DFT results

Compound	Space group	Case	Method	Result
Ge2Hf2Mo	#127	-	PET-OMat-S (machine-learned potential)	B0 157 GPa
Pb3Se2SnTe2	#1	Bi-on-Te substitution (Bi_{Te}) (next to 4 Pb and 2 Sn), substituted fraction x = 1/8	DFT (PBEsol)	unit-cell edge length a 4.403 Å; lattice parameter b 7.609 Å; c lattice constant 7.655 Å; mean dopant–neighbour distance over the 6 closest atoms 3.145 Å; atomic volume change ΔΩ/Ω0 -0.426 %
BaN2Zr	#122	C-on-N substitution (C_{N}), 25% C doping	DFT (PBEsol)	total magnetization of the cell 0.974 Bohr magnetons; largest on-site spin moment 0.413 Bohr magnetons
AsMnRu2(110) surface	#225	film thickness 8.4 Å	r2SCAN meta-GGA	E_vac − EF 4.52 eV